First-principles data

rev-vdW-DF2 run on α-cristobalite SiO2(101) with a single-silanol density of 4.9 nm⁻², band of the bend of CH bonded to two C and Hf (mixed with the bend of OH bonded to Si; the 5th highest in wavenumber of 6 such; 3 modes per cell) at the reacting site after the step O-Hf(C5H5)(NMe2)2* → O-HfH(C5H5)(NMe2)* + MeN=CH2 (earlier: HfCp(NMe2)3 binds at O-H and loses NMe2 as HNMe2), 1.6 nm² cell (remark: not checked against measurements; the product may have lower forms) finished: IR band intensity per simulation cell (electric field along the surface normal) = 80 km/mol
PBEsol run on (110)-oriented silicon with hydrogen surface termination outside the reaction site, band of the Si-H stretch of SiH bonded to three Si (4 modes per cell) at the reacting site after the step SiHCl3(g) → SiCl3* + H* (at two bonded surface atoms (bare Si and bare Si)), 1.3 nm² cell (remark: not checked against measurements; the product may have lower forms; rough, from few k-points) finished: in-plane infrared intensity Ix + Iy per cell = 230 km/mol